{"compound": "InAlBAs3", "space_group": "P3m1", "system": "P3m1 ordering, 50% unlike pairs", "method": "PET-MAD-S 1.6 (machine-learned potential)", "aggregate shear-wave velocity VS [km/s]": 2.928, "elastic-constant Debye temperature TD [K]": 349.6}
{"compound": "ordered In0.5Sc0.5N", "space_group": "P3m1", "method": "SevenNet-l3i5 (machine-learned potential)", "aggregate shear-wave velocity VS [km/s]": 3.008, "elastic-constant Debye temperature TD [K]": 413.0}
{"compound": "Cr2Ru intermetallic", "space_group": "P-3m1", "method": "DFT (PBEsol)", "remark": "doubtful", "aggregate shear-wave velocity VS [km/s]": 3.127, "elastic-constant Debye temperature TD [K]": 453.7}
{"compound": "W2CoPt9 intermetallic", "space_group": "P4/mmm", "method": "DFT (r2SCAN)", "aggregate shear-wave velocity VS [km/s]": 2.305, "elastic-constant Debye temperature TD [K]": 311.5}
{"compound": "Fe6GaGe2 (iron gallium germanide)", "space_group": "P-62m", "method": "DFT (PBEsol)", "aggregate shear-wave velocity VS [km/s]": 2.179, "elastic-constant Debye temperature TD [K]": 321.6}
{"compound": "Ag2N2C2SO", "space_group": "Pm", "method": "rev-vdW-DF2", "aggregate shear-wave velocity VS [km/s]": 1.051, "elastic-constant Debye temperature TD [K]": 136.8}
{"compound": "Cs3Au2I", "space_group": "C2/c", "method": "PET-MAD-S 1.6 (machine-learned potential)", "aggregate shear-wave velocity VS [km/s]": 0.999, "elastic-constant Debye temperature TD [K]": 89.39}
{"compound": "FeSn5", "space_group": "I4/mcm", "method": "DFT (r2SCAN)", "aggregate shear-wave velocity VS [km/s]": 1.481, "elastic-constant Debye temperature TD [K]": 171.6}
{"compound": "HfCr3N2 (hafnium chromium nitride)", "space_group": "P4mm", "method": "DFT (PBEsol)", "remark": "doubtful", "aggregate shear-wave velocity VS [km/s]": 4.015, "elastic-constant Debye temperature TD [K]": 599.9}
{"compound": "Cr7Ga intermetallic", "space_group": "I4/mmm", "method": "DFT (PBEsol)", "remark": "doubtful", "aggregate shear-wave velocity VS [km/s]": 3.833, "elastic-constant Debye temperature TD [K]": 554.0}
{"compound": "Pd5Mn2Sb (palladium manganese antimonide)", "space_group": "I4/mmm", "method": "DFT (PBEsol)", "remark": "not the ground state", "aggregate shear-wave velocity VS [km/s]": 2.263, "elastic-constant Debye temperature TD [K]": 306.9}
{"compound": "Al7PSb6", "space_group": "I-4m2", "method": "DFT (PBEsol)", "aggregate shear-wave velocity VS [km/s]": 2.737, "elastic-constant Debye temperature TD [K]": 299.6}
{"compound": "CoAu4Ni2Cu intermetallic", "space_group": "P4mm", "method": "DFT (PBEsol)", "aggregate shear-wave velocity VS [km/s]": 1.759, "elastic-constant Debye temperature TD [K]": 246.3}
{"compound": "TaIr3 intermetallic", "space_group": "Pmmn", "method": "hybrid DFT (HSE06)", "aggregate shear-wave velocity VS [km/s]": 3.113, "elastic-constant Debye temperature TD [K]": 420.3}
{"compound": "Ag7Cd intermetallic", "space_group": "Fm-3m", "system": "keeping the Ag7In lattice", "method": "hybrid DFT (HSE06)", "remark": "doubtful", "aggregate shear-wave velocity VS [km/s]": 1.067, "elastic-constant Debye temperature TD [K]": 137.4}
{"compound": "Sc4GeTe3", "space_group": "Cmmm", "system": "Immm ordering, 42% unlike pairs", "method": "MACE-MPA-0 (machine-learned potential)", "aggregate shear-wave velocity VS [km/s]": 2.691, "elastic-constant Debye temperature TD [K]": 304.9}